{"formula": "cubic YIn3N4", "sg": "Pm-3m", "xc": "GGA-PBEsol", "V/N [Å³ per atom]": 13.0}
{"formula": "monoclinic ordered YTa0.5Nb0.5O4", "sg": "P2", "xc": "SevenNet-l3i5 (machine-learned potential)", "V/N [Å³ per atom]": 12.7}